Formula	Space group	Functional	(ρλ)_max (worst transport axis) [×10⁻¹⁶ Ω m²]
PuMnRuSi2	I-4m2	DFT-r2SCAN	65.8